Relaxed structures from a DFT study of the reaction Ga (adatom) + Si (top layer) → Ga (top layer) + Si (adatom) (an adatom's exchange into the top layer) on clean Si0.75Ge0.25(001)-2×1, strained to the lattice of Si (−1.0%)

They can include metastable forms and reference structures, such as a clean host or a free molecule. Learned potentials proposed many of the starting structures, and made any amorphous part.

A slab (GaGe27H32Si85, net moment 1 μB), relaxed in r2SCAN+rVV10 with the first 64 atoms held:
145
Lattice="15.3748 0 0 0 15.3748 0 0 0 22.5" pbc="T T F"
H 1.922 0.796 6.033
H 5.766 0.796 6.033
H 9.609 0.796 6.033
H 13.453 0.758 6
H 1.922 3.047 6.033
H 5.766 3.047 6.033
H 9.609 3.047 6.033
H 13.453 3.085 6
H 1.922 4.64 6.033
H 5.766 4.64 6.033
H 9.609 4.602 6
H 13.453 4.602 6
H 1.922 6.891 6.033
H 5.766 6.891 6.033
H 9.609 6.929 6
H 13.453 6.929 6
H 1.922 8.446 6
H 5.766 8.483 6.033
H 9.609 8.483 6.033
H 13.453 8.483 6.033
H 5.766 10.735 6.033
H 9.609 10.735 6.033
H 13.453 10.735 6.033
H 1.922 10.773 6
H 1.922 12.327 6.033
H 5.766 12.327 6.033
H 9.609 12.327 6.033
H 13.453 12.327 6.033
H 1.922 14.579 6.033
H 5.766 14.579 6.033
H 9.609 14.579 6.033
H 13.453 14.579 6.033
Si 1.922 1.922 7.009
Si 5.766 1.922 7.009
Si 9.609 1.922 7.009
Ge 13.453 1.922 7.009
Si 1.922 5.766 7.009
Si 5.766 5.766 7.009
Ge 9.609 5.766 7.009
Ge 13.453 5.766 7.009
Ge 1.922 9.609 7.009
Si 5.766 9.609 7.009
Si 9.609 9.609 7.009
Si 13.453 9.609 7.009
Si 1.922 13.453 7.009
Si 5.766 13.453 7.009
Si 9.609 13.453 7.009
Si 13.453 13.453 7.009
Si 0 1.922 8.391
Ge 3.844 1.922 8.391
Si 7.687 1.922 8.391
Si 11.531 1.922 8.391
Ge 0 5.766 8.391
Si 3.844 5.766 8.391
Si 7.687 5.766 8.391
Si 11.531 5.766 8.391
Si 0 9.609 8.391
Si 3.844 9.609 8.391
Si 7.687 9.609 8.391
Si 11.531 9.609 8.391
Ge 0 13.453 8.391
Ge 3.844 13.453 8.391
Si 7.687 13.453 8.391
Si 11.531 13.453 8.391
Si 7.609 3.846 9.736
Si 11.569 3.843 9.739
Si 7.659 11.534 9.73
Si 11.535 11.531 9.735
Si 7.67 0 9.767
Ge 11.589 0 9.796
Si 15.367 0.022 9.782
Si 15.338 3.821 9.787
Si 3.844 3.869 9.772
Si 0.007 7.708 9.756
Si 3.877 7.692 9.754
Ge 7.674 7.681 9.793
Ge 11.576 7.685 9.783
Si 3.839 11.511 9.76
Si 15.343 11.511 9.763
Ge 3.901 15.369 9.848
Ge 9.58 3.839 11.041
Si 1.935 7.693 11.045
Si 1.9 11.548 11.05
Si 9.59 11.526 11.018
Si 9.602 -0.001 11.081
Si 1.908 3.848 11.08
Si 9.637 7.679 11.122
Si 1.912 15.37 11.107
Si 5.732 3.841 11.187
Si 13.431 3.81 11.209
Si 5.749 7.686 11.207
Ge 13.426 11.533 11.228
Ge 5.757 11.576 11.205
Si 13.512 0.003 11.253
Ge 13.521 7.71 11.267
Si 5.832 15.349 11.272
Si 1.804 9.621 12.344
Si 1.914 1.924 12.409
Si 9.596 1.909 12.424
Si 1.9 5.79 12.404
Si 9.63 5.756 12.441
Si 9.618 9.632 12.392
Si 1.938 13.443 12.429
Si 9.592 13.431 12.365
Si 13.417 1.916 12.636
Ge 5.762 5.761 12.644
Ge 5.812 9.601 12.647
Ge 5.728 1.935 12.661
Ge 13.482 5.714 12.697
Si 13.452 9.632 12.706
Si 5.78 13.465 12.709
Si 13.513 13.471 12.651
Si 3.678 9.581 13.727
Si 11.426 1.831 13.92
Si 3.733 5.788 13.935
Si 11.43 9.502 13.937
Si 0.084 9.741 13.937
Si 7.816 13.328 13.929
Si 3.744 13.556 13.949
Ge 11.463 13.55 13.925
Si 3.696 1.807 13.959
Ge 0.053 2.001 13.967
Ge 7.767 2.043 14.03
Si 0.155 5.686 13.966
Ge 7.795 5.669 14.029
Si 11.441 5.853 13.968
Si 7.84 9.748 13.961
Si 0.115 13.304 13.952
Si 2.793 3.807 14.709
Si 10.58 3.842 14.733
Si 8.723 7.73 14.698
Si 10.531 11.51 14.699
Si 0.986 15.32 14.701
Si 8.698 15.355 14.673
Si 0.657 7.733 14.993
Si 3.035 7.739 15.044
Ge 2.949 11.522 14.977
Si 10.914 0.026 15.404
Si 0.597 3.869 15.435
Si 10.942 7.693 15.398
Si 8.305 11.549 15.442
Si 0.499 11.506 15.479
Ge 3.266 15.361 15.54
Ge 8.319 3.846 15.689
Ga 3.612 9.643 16.552

A slab (GaGe27H32Si85, net moment 1 μB), relaxed in r2SCAN+rVV10 with the first 64 atoms held:
145
Lattice="15.3748 0 0 0 15.3748 0 0 0 22.5" pbc="T T F"
H 1.922 0.796 6.033
H 5.766 0.796 6.033
H 9.609 0.796 6.033
H 13.453 0.758 6
H 1.922 3.047 6.033
H 5.766 3.047 6.033
H 9.609 3.047 6.033
H 13.453 3.085 6
H 1.922 4.64 6.033
H 5.766 4.64 6.033
H 9.609 4.602 6
H 13.453 4.602 6
H 1.922 6.891 6.033
H 5.766 6.891 6.033
H 9.609 6.929 6
H 13.453 6.929 6
H 1.922 8.446 6
H 5.766 8.483 6.033
H 9.609 8.483 6.033
H 13.453 8.483 6.033
H 5.766 10.735 6.033
H 9.609 10.735 6.033
H 13.453 10.735 6.033
H 1.922 10.773 6
H 1.922 12.327 6.033
H 5.766 12.327 6.033
H 9.609 12.327 6.033
H 13.453 12.327 6.033
H 1.922 14.579 6.033
H 5.766 14.579 6.033
H 9.609 14.579 6.033
H 13.453 14.579 6.033
Si 1.922 1.922 7.009
Si 5.766 1.922 7.009
Si 9.609 1.922 7.009
Ge 13.453 1.922 7.009
Si 1.922 5.766 7.009
Si 5.766 5.766 7.009
Ge 9.609 5.766 7.009
Ge 13.453 5.766 7.009
Ge 1.922 9.609 7.009
Si 5.766 9.609 7.009
Si 9.609 9.609 7.009
Si 13.453 9.609 7.009
Si 1.922 13.453 7.009
Si 5.766 13.453 7.009
Si 9.609 13.453 7.009
Si 13.453 13.453 7.009
Si 0 1.922 8.391
Ge 3.844 1.922 8.391
Si 7.687 1.922 8.391
Si 11.531 1.922 8.391
Ge 0 5.766 8.391
Si 3.844 5.766 8.391
Si 7.687 5.766 8.391
Si 11.531 5.766 8.391
Si 0 9.609 8.391
Si 3.844 9.609 8.391
Si 7.687 9.609 8.391
Si 11.531 9.609 8.391
Ge 0 13.453 8.391
Ge 3.844 13.453 8.391
Si 7.687 13.453 8.391
Si 11.531 13.453 8.391
Si 11.561 3.846 9.735
Si 7.603 3.851 9.736
Si 11.535 11.531 9.739
Si 7.653 15.37 9.749
Ge 11.566 0 9.796
Si 15.357 0.022 9.769
Si 15.329 3.822 9.767
Si 3.843 3.868 9.771
Si 0.022 7.713 9.771
Si 3.9 7.69 9.751
Ge 7.681 7.683 9.803
Ge 11.576 7.685 9.79
Si 3.848 11.508 9.764
Si 7.667 11.533 9.75
Si 15.351 11.505 9.765
Ge 3.9 15.37 9.84
Ge 9.576 3.867 11.04
Si 1.969 7.695 11.049
Si 9.606 11.539 11.048
Si 1.902 0.008 11.08
Si 1.889 3.84 11.054
Si 9.645 7.676 11.142
Si 1.908 11.528 11.055
Si 9.566 15.373 11.069
Si 13.501 -0.001 11.232
Si 13.435 3.831 11.186
Si 5.726 3.852 11.192
Si 5.759 7.684 11.227
Ge 5.753 11.549 11.232
Ge 13.433 11.52 11.228
Ge 13.526 7.706 11.278
Si 5.828 15.349 11.261
Si 1.896 1.925 12.398
Si 9.479 1.917 12.366
Si 1.918 5.766 12.38
Si 1.929 9.612 12.397
Si 9.634 9.634 12.407
Si 1.925 13.457 12.389
Si 9.57 13.462 12.389
Si 9.649 5.758 12.474
Ge 5.717 1.933 12.645
Si 13.442 1.928 12.579
Si 13.521 13.471 12.637
Ge 13.469 5.711 12.714
Ge 5.753 5.76 12.666
Ge 5.783 9.579 12.705
Si 13.466 9.627 12.725
Si 5.789 13.466 12.694
Si 11.377 1.957 13.699
Si 3.686 1.826 13.935
Si 3.706 5.869 13.94
Si 0.123 9.727 13.949
Si 0.119 13.326 13.931
Si 7.816 13.351 13.939
Ge 11.483 13.474 13.923
Si 3.746 13.592 13.907
Ge 0.037 2.029 13.97
Ge 7.744 2.042 14.009
Si 0.151 5.648 13.96
Ge 7.806 5.642 14.044
Si 11.431 5.825 14.005
Si 3.721 9.46 13.957
Si 11.443 9.486 13.963
Si 7.85 9.711 13.962
Si 2.826 3.85 14.678
Si 1.002 7.692 14.68
Si 8.738 7.699 14.71
Ge 2.876 11.536 14.74
Si 10.491 11.466 14.726
Si 0.976 15.35 14.692
Si 10.73 0.09 15.025
Si 10.727 3.813 15
Si 8.356 15.359 15.015
Si 3.212 7.666 15.416
Si 10.955 7.679 15.416
Si 0.575 11.534 15.438
Si 8.277 11.536 15.414
Ge 3.261 0.005 15.529
Si 0.624 3.871 15.466
Ge 8.281 3.8 15.702
Ga 11.38 1.976 16.495

A slab (GaGe27H32Si85, net moment 1 μB), relaxed in r2SCAN+rVV10 with the first 64 atoms held:
145
Lattice="15.3748 0 0 0 15.3748 0 0 0 22.5" pbc="T T F"
H 1.922 0.796 6.033
H 5.766 0.796 6.033
H 9.609 0.796 6.033
H 13.453 0.758 6
H 1.922 3.047 6.033
H 5.766 3.047 6.033
H 9.609 3.047 6.033
H 13.453 3.085 6
H 1.922 4.64 6.033
H 5.766 4.64 6.033
H 9.609 4.602 6
H 13.453 4.602 6
H 1.922 6.891 6.033
H 5.766 6.891 6.033
H 9.609 6.929 6
H 13.453 6.929 6
H 1.922 8.446 6
H 5.766 8.483 6.033
H 9.609 8.483 6.033
H 13.453 8.483 6.033
H 5.766 10.735 6.033
H 9.609 10.735 6.033
H 13.453 10.735 6.033
H 1.922 10.773 6
H 1.922 12.327 6.033
H 5.766 12.327 6.033
H 9.609 12.327 6.033
H 13.453 12.327 6.033
H 1.922 14.579 6.033
H 5.766 14.579 6.033
H 9.609 14.579 6.033
H 13.453 14.579 6.033
Si 1.922 1.922 7.009
Si 5.766 1.922 7.009
Si 9.609 1.922 7.009
Ge 13.453 1.922 7.009
Si 1.922 5.766 7.009
Si 5.766 5.766 7.009
Ge 9.609 5.766 7.009
Ge 13.453 5.766 7.009
Ge 1.922 9.609 7.009
Si 5.766 9.609 7.009
Si 9.609 9.609 7.009
Si 13.453 9.609 7.009
Si 1.922 13.453 7.009
Si 5.766 13.453 7.009
Si 9.609 13.453 7.009
Si 13.453 13.453 7.009
Si 0 1.922 8.391
Ge 3.844 1.922 8.391
Si 7.687 1.922 8.391
Si 11.531 1.922 8.391
Ge 0 5.766 8.391
Si 3.844 5.766 8.391
Si 7.687 5.766 8.391
Si 11.531 5.766 8.391
Si 0 9.609 8.391
Si 3.844 9.609 8.391
Si 7.687 9.609 8.391
Si 11.531 9.609 8.391
Ge 0 13.453 8.391
Ge 3.844 13.453 8.391
Si 7.687 13.453 8.391
Si 11.531 13.453 8.391
Si 7.614 3.845 9.746
Si 3.898 7.692 9.749
Si 7.666 11.535 9.75
Si 11.531 11.534 9.746
Ge 11.573 0.002 9.798
Si 15.358 0.021 9.765
Si 11.548 3.836 9.752
Si 15.338 3.829 9.755
Si 3.838 3.872 9.764
Si 0.02 7.712 9.771
Ge 7.683 7.682 9.803
Ge 11.578 7.685 9.79
Si 3.839 11.506 9.757
Si 15.349 11.504 9.761
Ge 3.897 15.371 9.834
Si 7.665 15.37 9.755
Si 1.967 7.696 11.046
Si 1.901 0.009 11.077
Si 1.89 3.844 11.052
Ge 9.565 3.813 11.099
Si 9.647 7.653 11.143
Si 1.904 11.527 11.052
Si 9.598 11.532 11.061
Si 9.58 15.354 11.084
Si 5.72 3.873 11.175
Si 13.451 3.851 11.163
Si 5.757 7.693 11.22
Ge 5.742 11.541 11.214
Ge 13.437 11.52 11.222
Si 5.827 15.353 11.246
Si 13.509 15.371 11.231
Ge 13.526 7.703 11.282
Si 1.895 1.926 12.393
Si 1.917 5.769 12.38
Si 1.928 9.612 12.395
Si 9.635 9.617 12.407
Si 1.922 13.457 12.382
Si 9.615 13.455 12.421
Si 9.536 1.835 12.478
Si 13.483 1.954 12.533
Si 9.665 5.741 12.49
Ge 5.685 1.95 12.605
Si 13.521 13.463 12.631
Ge 13.461 5.71 12.722
Ge 5.748 5.776 12.659
Ge 5.783 9.585 12.704
Si 13.469 9.629 12.72
Si 5.757 13.461 12.659
Si 11.488 2.071 13.721
Si 3.679 1.836 13.926
Si 3.706 5.878 13.938
Si 0.123 9.73 13.948
Si 0.12 13.329 13.922
Si 7.762 13.335 13.912
Si 3.738 13.597 13.9
Ge 0.037 2.039 13.968
Ge 7.653 2.11 14.042
Si 0.15 5.651 13.958
Ge 7.799 5.694 14.03
Si 11.432 5.809 14.038
Si 3.72 9.464 13.952
Si 11.448 9.489 13.959
Si 7.849 9.737 13.962
Ge 11.533 13.507 13.977
Si 8.414 0.025 14.712
Si 2.824 3.862 14.673
Si 1.001 7.694 14.681
Si 8.751 7.736 14.716
Ge 2.875 11.539 14.736
Si 10.53 11.49 14.689
Si 0.969 15.357 14.683
Si 10.734 3.823 15.087
Ga 10.784 0.123 15.169
Si 3.214 7.673 15.415
Si 10.964 7.692 15.421
Si 0.576 11.54 15.435
Si 8.307 11.558 15.414
Ge 3.26 0.013 15.521
Si 0.624 3.875 15.466
Ge 8.288 3.873 15.691
Si 11.821 2.036 16.167
